Task: estimate the r2SCAN+rVV10 result for a (102)-oriented ordered Hf$_{0.5}$Ti$_{1.5}$N surface (Amm2, No. 38).
Answer: surface formation energy 2.65 J/m2

Q: What does r2SCAN+U+rVV10 give for the (001) surface of NaNi2AlO6 (Cc) (no spin) (remark: may be polar)?
A: The surface formation energy is 1.19 J/m2.

Task: estimate the a learned potential, on slabs that it relaxed and DFT didn't result for NaTbMgZr$_2$B$_5$ (P-3m1, No. 164).
Answer: area-weighted surface energy of the Wulff shape (MLIP-relaxed slabs, no DFT relaxation) 0.83 J/m2, Wulff area fraction of the main facet family from slabs relaxed with a machine-learning potential but not with DFT 74 %, flatness of the Wulff polyhedron based on surface slabs relaxed only with a machine-learned force field 5.08, equilibrium crystal shape (ECS) elongation from MLFF-relaxed slabs without DFT relaxation 1 and Wulff shape sphericity (MLIP-relaxed slabs, no DFT relaxation) 0.61

Q: What does HSE06 give for In5Ga3O12 (P63/mmc)?
A: The calculated minimum direct band gap is 3.06 eV, the calculated E$_g$^SOC is 2.98 eV, the crystallographic density D$_x$ is 6.79 g/cm3 and the formation energy with respect to competing phases is 30 meV atom⁻¹.

Task: estimate the r2SCAN+rVV10 result for Li$_2$Cu$_4$Cd$_4$ZnIn$_4$GeSe$_{16}$ (Pmm2, No. 25).
Answer: E$_f$ -0.64 eV/atom

Task: estimate the HSE06 result for actinium fluoride (AcF$_3$) (P6$_3$/mmc, No. 194).
Answer: calculated minimum direct band gap 9.05 eV

Q: What does r2SCAN give for HfTi$_2$Sn$_3$B$_2$O$_9$N$_2$ (P312, No. 149)?
A: The crystallographic density D$_x$ is 4.49 g/cm3, the formation energy with respect to competing phases is 58 meV atom⁻¹ and the cohesion energy is 6.17 eV/atom.

Task: estimate the PBEsol result for YTiGe (P4/nmm, No. 129).
Answer: magnetization M 0.00 μB per atom

Task: estimate the HSE06 result for LiLaAlPN$_4$ (I-4, No. 82).
Answer: E$_f$ -1.19 eV/atom

Q: What does DD-RSH-CAM with spin-orbit coupling give for HgVO$_3$ (P-1, No. 2)?
A: The calculated excess of the smallest direct bandgap over the fundamental bandgap at the DD-RSH-CAM level is 0.25 eV.

Task: estimate the r2SCAN+rVV10 result for platinum(II) iodide (PtI$_2$) (Im-3m, No. 229) (NSP calculation).
Answer: cell volume per atom 36.2 Å^3/atom

Q: What does r2SCAN+rVV10 give for HgZn$_{11}$Ga$_4$S$_{16}$Cl$_4$ (P-4, No. 81)?
A: The cell volume per atom is 21.1 Å^3/atom.